TaV5 [P-3m1, No. 164] by PET-MAD-S 1.6 (machine-learned potential) -> GH 34.38 GPa, Young's modulus (Voigt–Reuss–Hill average) 95.64 GPa, stiffness matrix element C11 190.1 GPa, stiffness matrix element C12 124.3 GPa, stiffness matrix element C13 125.6 GPa, stiffness matrix element C33 185.1 GPa
Cs4TlI5 [I4, No. 79] by PBEsol -> GH 4.45 GPa, Young's modulus (Voigt–Reuss–Hill average) 11.66 GPa, stiffness matrix element C11 23.46 GPa, stiffness matrix element C12 6.31 GPa, stiffness matrix element C13 2.82 GPa, stiffness matrix element C33 21.85 GPa
CaO4Br2 [Ccce, No. 68] by MACE-MPA-0+D3(BJ) (machine-learned potential) -> GH 14.32 GPa, Young's modulus (Voigt–Reuss–Hill average) 34.52 GPa, Voigt-Reuss-Hill Poisson ratio ν_VRH 0.205
In2Te5 [I4/m] by PET-OMAD-S+D3(BJ) (machine-learned potential) -> GH 19.11 GPa, Young's modulus (Voigt–Reuss–Hill average) 47.40 GPa, stiffness matrix element C11 61.69 GPa, stiffness matrix element C12 18.49 GPa, stiffness matrix element C13 13.81 GPa, stiffness matrix element C33 58.57 GPa
Y2InAlS6 [R3, No. 146] by MACE-MPA-0+D3(BJ) (machine-learned potential) -> GH 21.21 GPa, Young's modulus (Voigt–Reuss–Hill average) 58.15 GPa, stiffness matrix element C11 120.5 GPa, stiffness matrix element C12 79.62 GPa, stiffness matrix element C13 53.12 GPa, stiffness matrix element C33 86.40 GPa
VSi [P213] by PET-OMAD-S (machine-learned potential) -> GH 66.46 GPa, Young's modulus (Voigt–Reuss–Hill average) 177.3 GPa, stiffness matrix element C11 306.2 GPa, stiffness matrix element C12 113.9 GPa, stiffness matrix element C44 51.70 GPa, Voigt-Reuss-Hill Poisson ratio ν_VRH 0.334
Ti2Si5C7 [R3m] by PET-OMat-S+D3(BJ) (machine-learned potential) -> GH 97.92 GPa, Young's modulus (Voigt–Reuss–Hill average) 251.8 GPa, stiffness matrix element C11 391.0 GPa, stiffness matrix element C12 112.0 GPa, stiffness matrix element C13 83.61 GPa, stiffness matrix element C33 420.1 GPa
Ti2RhCuAl2 [P-6m2, No. 187] by MACE-MPA-0 (machine-learned potential) -> GH 51.82 GPa, Young's modulus (Voigt–Reuss–Hill average) 138.4 GPa, stiffness matrix element C11 260.4 GPa, stiffness matrix element C12 118.3 GPa, stiffness matrix element C13 93.57 GPa, stiffness matrix element C33 167.6 GPa
SrZn2PbTeSe3 [Pm, No. 6] by PBEsol -> GH 18.07 GPa, Young's modulus (Voigt–Reuss–Hill average) 47.60 GPa, Voigt-Reuss-Hill Poisson ratio ν_VRH 0.317, longitudinal acoustic velocity (polycrystalline average) 3.390 km/s, vt (polycrystal) 1.755 km/s
LaAuOS [Cmme, No. 67] by MACE-MPA-0 (machine-learned potential) -> GH 34.12 GPa, Young's modulus (Voigt–Reuss–Hill average) 88.93 GPa, Voigt-Reuss-Hill Poisson ratio ν_VRH 0.303, longitudinal acoustic velocity (polycrystalline average) 3.822 km/s, vt (polycrystal) 2.031 km/s, ΘD (elastic) 252.1 K
Pt2NiRu5 [I4/mmm, No. 139] by PET-OMat-S (machine-learned potential) -> GH 132.1 GPa, Young's modulus (Voigt–Reuss–Hill average) 340.2 GPa, stiffness matrix element C11 404.2 GPa, stiffness matrix element C12 199.4 GPa, stiffness matrix element C13 206.1 GPa, stiffness matrix element C33 377.4 GPa
Cu2Sn2AsBiSb2 [C2, No. 5] by PET-MAD-S 1.6 (machine-learned potential) -> GH 14.60 GPa, Young's modulus (Voigt–Reuss–Hill average) 39.92 GPa, Voigt-Reuss-Hill Poisson ratio ν_VRH 0.367, longitudinal acoustic velocity (polycrystalline average) 3.252 km/s, vt (polycrystal) 1.489 km/s, ΘD (elastic) 164.3 K